First-principles data

- SrPbCuO2F2 (space group Cmcm): DFT-HSE06 (remark: doubtful: it includes the strain energy of another functional's geometry) ΔH$_{mix}$ relative to Sr$_{2}$CuO$_{2}$F$_{2}$ (I4/mmm) and Pb$_{2}$CuO$_{2}$F$_{2}$ (I4/mmm) -7.177 meV per atom